First-principles data

crystal  symmetry  case  theory  calculated smallest direct gap [eV]
rhombohedral InGaSSe  R3m  sheet, 2 layers  DFT-LDA  1.217
orthorhombic Au$_2$O$_3$  Fdd2  (010) surface, 9.6 Å film  GGA-PBE  0.275